DFT results

stannite ZnCu2GeS4 (space group I-42m)
functional: WC
calculated band gap: 0.42 eV
experimental value: band gap = 2.25 eV (stannite, 300 K, direct)

orthorhombic Sc3As2S (space group Immm), -1% (100) biaxial strain
functional: DFT (PBEsol)
calculated band gap: 0.00 eV